First-principles data

[r²SCAN+rVV10] ZrSnSiO₆ (C2/m): volume = 11.2 Å³/atom
[r²SCAN+rVV10] Y2ZnNiSe5 (R3m): energy of formation = -1.39 eV/atom
[DFT (r2SCAN)] Gd₃Y₁₃O₂₄(111) surface (P1): surface energy = 1.07 J/m2
[DFT (r2SCAN)] Mg₂Ga₂O₃ (Pm): energy of formation = -2.15 eV/atom
[r²SCAN+U] GaTi₃O₆ (P1̄): net moment = 0.00 μB/atom
[r²SCAN+rVV10] Ru₃AlSb₄ (P4̄n2): volume = 18.9 Å³/atom
[DFT (r2SCAN)] ZrP2S6 (P42/m): energy of formation = -0.80 eV/atom
[DFT (r2SCAN)] Ti2Zn3Si (C2/c) (remark: the magnetic order is undecided): largest atomic moment = 0.07 μB, magnetisation = 0.02 T, size of the spin polarisation at Fermi level = 21 %, lead of parallel spins over the best other order = 1 meV per magnetic atom
[DFT (r2SCAN)] CaLa₃Mg₅ (P6₃/mmc): calculated band gap = 0.00 eV
[DFT (r2SCAN)] FeNi₂Ge₂ (Cm): shear modulus = 66 GPa, Young's modulus = 172 GPa
[DFT (r2SCAN)] Ti₂MoCo₄Al (P4/mmm): largest atomic moment = 1.39 μB, magnetisation = 0.56 T, size of the spin polarisation at Fermi level = 89 %, lead of parallel spins over the best other order = 47 meV per magnetic atom
[r²SCAN+rVV10] CdIn₂PbAs₄ (I4̄2m): density = 6.11 g/cm³, energy above competing phases = 56 meV/atom, cohesive energy = 2.94 eV/atom, states at Fermi level = 0.00 per eV per atom